* stishovite (SiO2) (P42/mnm): non-SCC DFTB (tight binding) structural energy difference relative to the C2/c form 157.4 meV per atom
* ilmenite-type lithium metaniobate: MACE-MPA-0 (machine-learned potential) structural energy difference relative to the C2/c form -17.45 meV per atom
* magnesium metagermanate ilmenite: PBE+D3(BJ) (remark: doubtful: it includes the strain energy of another functional's geometry) structural energy difference relative to the C2/c form -37.71 meV per atom
* antimony dioxide (SbO2) (P4_2/mnm): PBE+D3 (remark: doubtful: it includes the strain energy of another functional's geometry) structural energy difference relative to the C2/c form 172.3 meV per atom
* TiVO4 (Imm2): r2SCAN meta-GGA (remark: doubtful: it includes the strain energy of another functional's geometry) structural energy difference relative to the C2/c form 6.60 meV per atom
* R-diniobium pentoxide: PBE+D2 (remark: doubtful: it includes the strain energy of another functional's geometry) structural energy difference relative to the C2/c form 40.47 meV per atom